First-principles data

Compound; Space group; System; Method; Remark; Result
α-Al2O3; R-3c; Pd on Al's site, in its lowest form at each charge; DD-r2SCAN; "the supercell may bias an open shell's anisotropy; not checked against measurements"; "minimum eigenvalue of the elastic dipole tensor P(q = -1), electron chemical potential at the VBM (positive for a defect that expands the host) 11.5 eV; elastic dipole P_mid (intermediate eigenvalue, positive for outward expansion of the crystal), charge -1, EF = VBM 22.2 eV; P_max(q = -1, EF = E_VBM), largest eigenvalue of the elastic dipole tensor (positive = expansion) 22.2 eV"
a free-standing (111) film of 6 cation layers cut from polar orthorhombic (Pca21) Hf0.5Zr0.5O2; -; polar axis c, Hf and Zr in alternate planes, 1×2 cell, with 2 × (OH⁻ added on the positive face and H⁺ added on the negative face) per 91 Å² cell; one-shot HSE06 on r2SCAN+rVV10 orbitals and geometries; "this method missed its lab check; sensitive to the arrangement of H; the k-mesh can miss a band edge"; "bulk-based ionization potential (IP) of the positive polar face 7.77 eV; bulk-referenced ionization potential of the negatively polarized surface 7.13 eV"
bare NiSi(010), in the setting Pnma, whose b is the shortest axis; -; "C atom (in C8H13Pt; bonded to 3 H and Pt; C-Pt 2.06 Å) of reacted Pt(MeCp)Me3 (split into C8H13Pt (on Si) and CH3 (on Si)), coverage 0.89 per nm²"; PBEsol ΔSCF on r2SCAN+rVV10 geometries; "its lab check passed, but had no case like this; the thin slab distorts; the surface is metastable, as it has a lower form; other products may be lower"; C 1s core-level binding energy relative to EF (calibrated against one experimental peak) 284.15 eV
rhombohedral LaAlO3; R-3c; N_O, charge +3, atom: O with 1 N at 1.51 Å, 1 Al at 1.96 Å and 3 La at 2.47 to 2.85 Å, 1.5 Å from the defect; r2SCAN ΔSCF; such values missed their lab check; "EB(O 1s) − EB(O 1s, perfect crystal) 2.65 eV; initial-state term of ΔEB(O 1s) (defective minus perfect crystal) 2.89 eV; final-state relaxation contribution to the O 1s BE shift from the perfect-lattice value -0.24 eV"
TiI4* + AlH2* → AlH2I* + TiI3* on Al3Ti(110) (Al termination); -; -; optB88-vdW//rev-vdW-DF2; this method puts whole depositions too far uphill; energy change of the surface reaction, each species adsorbed on its own -0.26 eV
TaN(001)/amorphous HfO2/TaN(001) with an excess of 4.8 O atoms nm⁻²; -; "O atom (bonded to 2 Ta at 2.16 to 2.23 Å and 2 Hf at 2.22 to 2.31 Å; 1.8 Å from the defect's centre; 1.9 Å into the amorphous HfO2 from the electrode's outer plane) at an O vacancy (2.0 Å into the amorphous HfO2 from the electrode's outer plane) in a stack"; r2SCAN ΔSCF; "atoms' shifts narrowly missed their lab check; one small model of the interface; the stack has a lower, rebuilt form; includes a wider rearrangement of the stack; atoms move off their sites; a lower structure may be missing"; change in the same atom's O 1s binding energy on introducing the defect 0.09 eV
amorphous SiO2 with 4.1 OH per nm²; -; reaction OH* + CF3COOH → O2CCF3* + H2O (surface group's replacement), 1.45 nm² cell; r2SCAN+rVV10; one patch of a glass that a learned potential made; "ΔZPE‡ (transition state minus adsorbed state) -0.02 eV; difference in zero-point energy between the transition state and the separated reactants 0.01 eV; ZPE(adsorbed state before reaction) − ZPE(separated reactants) 0.04 eV; zero-point energy correction to the reaction energy from the separated reactants to the separated products -0.07 eV"
rutile SnO2; P42/mnm; Fe_i, isotropic average, defect density 1e20 cm-3, +3 charge state, 5 unpaired spins, electron-phonon scattering not included; HSE06 (partly with r2SCAN force constants) + T-matrix and Boltzmann transport; "the same calculation in r2SCAN missed its lab check on dopants that give free carriers; the defect's scattering is probably a little low; leaves out scattering by the defect's spin or reorientation"; "loss of lattice thermal conductivity (LTC) at 300 K 44 %; excess thermal resistivity at 300 K 16 m K/kW"
(-111)-oriented monoclinic ZrO2 after surface hydroxylation (4.5 × 10¹⁴ OH/cm² in bridging sites); -; "O atom (in C4H10O3P; bonded to H and P, and to Zr of the surface; donating an H bond to O) of reacted BuPO3H2 (split into C4H10O3P (on Zr) and H (on O)), adsorbed at an areal density of 0.75/nm²"; r2SCAN on r2SCAN+rVV10 geometries; other products may be lower; "ground-state partial charge on O from Bader analysis -1.49 e; O Bader charge (core-hole state, incl. hole charge) -0.91 e; ΔN_Bader of the adsorbate (core-hole state minus ground state, overestimates charge transfer) 0.19"
two-atom system of uncharged Pd and La in free space; -; zero of energy at infinitely separated atoms, lowest electronic state obtained; scalar-relativistic ωB97M-V; not checked against measurements; "interatomic potential energy U(r) at r = 0.8 Å 689.3 eV; interatomic potential energy U(r) at r = 0.9 Å 428.1 eV; interatomic potential energy U(r) at r = 1 Å 262.7 eV; interatomic potential energy U(r) at r = 1.1 Å 160.7 eV; interatomic potential energy U(r) at r = 1.2 Å 98.53 eV; interatomic potential energy U(r) at r = 1.3 Å 60.44 eV"
intermediate in the insertion channel leading to CH3SiH(CH3)SiH3 in the gas-phase SiH2(CH3)2 + SiH2 reaction; -; 2S+1 = 1, both reactant-side and product-side bonds present; ωB97X-D3(BJ); -; "relative entropy at 298 K and 1 bar (vs. separated reactants) -146.1 J/(mol K); Si···H separation in the shorter of the additional bonds joining the reactants 2.03 Å; MBO(Si–H) for the shorter additional inter-reactant bond 0.20; Si–H bond length for the longer additional bond between the two reactants 2.04 Å; Si–H Mayer bond order (longer extra bond linking the reactants) 0.20; sum of Hirshfeld atomic charges Σq over the fragment from reactant 1 0.04 e"
wurtzite GaN with Zn on 12.5% of the cation sites and Hf on 12.5% of the cation sites; -; stress-free, one quasi-random Ga36Zn6Hf6N48 cell, uniform polarization reversal through the layered hexagonal structure; DFT-PBEsol; "the same calculation in r2SCAN+rVV10 missed its lab check; real films switch at far lower fields"; "intrinsic coercive field from max. dE/dP along the path, forward switching 24.2 MV/cm; intrinsic coercive field for backward switching, from the steepest slope of the energy path 25.6 MV/cm"
W_4 cluster on the bare (0001) surface of θ-TaN with Ta as the outermost layer; -; unreacted adsorbed state; r2SCAN+rVV10; "this method missed its lab check; the program warned about an electronic state; the slab's magnetism may be an artefact"; energy of the heaped or upright form less the flat-lying form 1.92 eV
bare RuAl(110); -; "C atom (in CH3S; bonded to 3 H and S) of reacted MeSH (split into CH3S (on Ru) and H (on Ru)), coverage 1.00 per nm²"; PBEsol ΔSCF on r2SCAN+rVV10 geometries; "its lab check passed, but had no case like this; other products may be lower"; C 1s core-level binding energy relative to EF (calibrated against one experimental peak) 284.43 eV
bare (100) face of TiN; -; "reaction MoOCl4 → MoOCl3* + Cl* at a full inhibitor layer of butanethiol (bound by BuSH → C4H9S* + ½ H2; 5.6 per nm²), 1.78 nm² slab cell, gas phase at 10 Pa"; transition-state theory on r2SCAN+rVV10; "not checked against measurements; from a constrained structure, not a true saddle; its electronic state is in doubt; other bonds change too; the adsorbed precursor is ionized, so this holds only at about one per cell; the inhibitors move aside, over an unknown barrier; the product can fall back, so it assumes a further step that takes 1 s; the reference layer relaxed to a lower form; with estimated vibrations"; "log10(r_net / s⁻¹) per site at 250 °C, competing reactions neglected -14.3; log10(r_net / s⁻¹) per site at 400 °C, competing reactions neglected -14.0; log10(r_net / s⁻¹) per site at 550 °C, competing reactions neglected -14.1"
a-Ga-Zn-O (cation ratio Ga:Zn = 1:2); -; "Ga atom (bonded to 4 O; 3.93 Å from the defect) at an O vacancy (charge +2; the missing O was bonded to 1 Ga and 2 Zn; nearest metals Zn at 2.1 Å, Ga at 2.5 Å, Zn at 2.5 Å, Ga at 2.6 Å and Ga at 3.7 Å)"; HSE06 on r2SCAN geometries; "such values missed their lab check; a learned potential made the glass"; ⁷¹Ga QCC (C_Q) -11.0 MHz
H-terminated Si(100)-(2×1) (one H per dimer atom); -; "C atom (in C11H21O2; bonded to H, O and 2 C) of reacted 2,2,6,6-tetramethyl-3,5-heptanedione (enol) (turned into C11H21O2 (with H from the slab, on Si)), adsorbed at an areal density of 0.42/nm²"; r2SCAN ΔSCF on r2SCAN+rVV10 geometries; "not checked against measurements; other products may be lower"; "core-level C 1s binding-energy shift (relative to C bonded to O and 2 C in gaseous Hthd, 1.25, 1.43 and 1.53 Å from its heavy neighbours) -1.53 eV; initial-state part of the C 1s shift (relative to C bonded to O and 2 C in gaseous Hthd, 1.25, 1.43 and 1.53 Å from its heavy neighbours) -0.24 eV; final-state (screening) part of the C 1s shift (relative to C bonded to O and 2 C in gaseous Hthd, 1.25, 1.43 and 1.53 Å from its heavy neighbours) -1.29 eV"
SiCl* → Cl* + Si* on Si-precovered Rh(211) (23.4 Si atoms/nm²); -; simulation cell of 1.07 nm² in the surface plane; rev-vdW-DF2; "this method missed its lab check on clean surfaces' barriers; the layer has a lower arrangement that the search missed; the barrier may be far too high, as the path may not begin at the reactant's lowest pose; the surface itself rearranges; counts from the reactant's rearranged layer; the top may be too high, as its layer is in a higher form than the reactant's; only an estimate, as no saddle converged"; transition-state energy relative to that on the clean surface, both referenced to the gas phase 5.65 eV
Al in place of one Pt atom in the top plane of the Pt(111) surface; -; -; r2SCAN+rVV10 on rescaled rev-vdW-DF2 geometries; the same calculation in rev-vdW-DF2 missed its lab check on pure metals; "energy to replace one platinum atom with aluminum using the elemental solids as reservoirs -2.66 eV; E_seg (vs. equivalent site 4.6 Å deep, negative when this site is preferred) 0.40 eV"
the gas-phase reaction GeMe3(vinyl) → GeHMe3 + C2H2; -; -; ωB97M-V//PBE0-D3(BJ); not checked against measurements; "ΔH_298K for the reaction 166.7 kJ/mol; reaction Gibbs energy, ΔrG, at T = 298 K and p = 1 bar 126 kJ/mol; reaction Gibbs energy, ΔrG, at T = 500 K and p = 1 bar 98 kJ/mol; reaction Gibbs energy, ΔrG, at T = 700 K and p = 1 bar 69 kJ/mol"
reactant complex of the gas-phase abstraction Ir(EtCp)(chd) + H → Ir(cyclo[CH2CHCHCHCHCH])(EtCp) + H2; -; "doublet; chd: 1,3-cyclohexadiene"; r2SCAN-D4//ωB97X-D3(BJ); not checked against measurements; enthalpy at 298 K with respect to the infinitely separated reactants -124.1 kJ/mol
bare Co(0001); -; reaction HfI4 → HfI3* + I*, 0.84 nm² cell; rev-vdW-DF2//r2SCAN+rVV10; not checked against measurements; energy change from isolated reactants to adsorbed products, surface annealed -3.89 eV
silver subfluoride (Ag2F); P-3m1; -; PBEsol + Boltzmann transport with electron-phonon scattering; the same calculation in r2SCAN missed its lab check; "ρph along the a axis at 295 K 9.87 μΩ-cm; ρph along the c axis at 295 K 52.1 μΩ-cm; phonon-limited resistivity 3/Tr(σ) at 295 K 13.5 μΩ-cm; phonon-limited electron mean free path at 295 K, calculated as ρλ divided by the phonon-limited resistivity 15.9 nm"
a-HfO2 with an OH site density of 6.7 sites/nm²; -; "reaction O-H* + HfCp(NMe2)3 → O-Hf(C5H5)(NMe2)2* + HNMe2 (HfCp(NMe2)3 = (cyclopentadienyl)tris(dimethylamido)hafnium) at a full inhibitor layer of hexafluoroacetylacetone (enol) (bound by Hhfac + OH* → C5HO2F6* + H2O; 2.5 per nm²), 1.19 nm² slab cell, gas phase at 10 Pa"; transition-state theory on optB88-vdW//r2SCAN+rVV10; "not checked against measurements; from a constrained structure, not a true saddle; one patch of a glass that a learned potential made; the final products' energy is unknown; with estimated vibrations"; "log10(r_net / s⁻¹) per site at 150 °C, competing reactions neglected -53.2; log10(r_net / s⁻¹) per site at 250 °C, competing reactions neglected -44.4; log10(r_net / s⁻¹) per site at 350 °C, competing reactions neglected -38.4"